Simulation summary

According to r2SCAN meta-GGA, the sodium calcium copper fluoride NaCaCuF6 (space group No. 163) has an average Bader volume of Na of 8.6 Å3, an average Bader volume of Ca of 12.2 Å3, an average Bader volume of Cu of 7.0 Å3 and an average Bader volume of F of 15.5 Å3.